{"formula": "Cu1 Ni1 Ru2", "sg": "R-3m, No. 166", "case": "(11-20) surface plane, 3.9 Å thick", "xc": "GGA-PBEsol", "surface energy per unit area [J/m^2]": 2.79}
{"formula": "B20 AuBe", "case": "(001) surface plane, 9.3 Å thick", "xc": "r2SCAN+D3(BJ)-ATM", "surface energy per unit area [J/m^2]": 1.37}
{"formula": "CoNiGe2", "sg": "Pmc21", "case": "(010) surface, 17.8 Å film", "xc": "GGA-PBEsol", "remark": "doubtful: it includes the strain energy of another functional's geometry", "surface energy per unit area [J/m^2]": 1.99}
{"formula": "C2 Si1 Ta1", "sg": "P6_3mc, No. 186", "case": "(10-10) surface plane, 13.9 Å thick", "xc": "GGA-PBEsol", "remark": "doubtful: it includes the strain energy of another functional's geometry", "surface energy per unit area [J/m^2]": 1.87}
{"formula": "AlBAsSb", "sg": "R3m", "case": "(11-20) surface, 3.9 Å film", "xc": "GGA-PBE", "surface energy per unit area [J/m^2]": 0.12}
{"formula": "bcc Ta", "case": "(110) surface plane, 13.9 Å thick", "xc": "GGA-PBEsol", "surface energy per unit area [J/m^2]": 2.60, "lab value": "Ta (Im-3m): mean surface energy 2.5 J/m² (at the melting point)"}
{"formula": "MnP", "sg": "Pnma", "case": "(001) surface, 11.6 Å film", "xc": "GGA-PBE", "remark": "doubtful: it includes the strain energy of another functional's geometry", "surface energy per unit area [J/m^2]": 2.25}
{"formula": "Cl3 K2 Na1", "sg": "I4/mmm, No. 139", "case": "(110) surface plane, 6.2 Å thick", "xc": "PET-OMat-S (machine-learned potential)", "surface energy per unit area [J/m^2]": 0.10}